First-principles data

Within DFT (PBEsol), a (110)-oriented film of CoNiSi2 (film thickness ca. 9 Å, Miller indices {110} in the underlying tetragonal lattice, Fe substitution at the outermost Co positions) is found to have a magnetic moment of 0.17 μ_B/atom. Within DFT (LDA), Fe2Co4Ni [C2/m] is found to have a magnetic moment of 1.77 μ_B/atom. Within DFT (PBE), VSn2S6 [C2/m] is found to have a magnetic moment of 0.12 μ_B/atom. Within DFT (PBEsol), the (0001) surface of hcp Co [P63/mmc] (7.9 Å film) is found to have a magnetic moment of 1.65 μ_B/atom. Within DFT (r2SCAN), the (001) surface of bcc Fe [Im-3m] (9.9 Å film) is found to have a magnetic moment of 2.79 μ_B/atom. Within DFT (LDA), FeCoNi2 [Pmmm] is found to have a magnetic moment of 1.35 μ_B/atom. Within DFT (PBE), Mo3FeCo2B3 [Amm2] is found to have a magnetic moment of 0.22 μ_B/atom. PdNi4 [C2/m] was studied in DFT (LDA), where its magnetic moment equals 0.57 μ_B/atom.